Computed values

compound	space group	theory	formation energy from the elements [eV per atom]
BaSrLi2Bi2Te6	Pm	r²SCAN	-1.07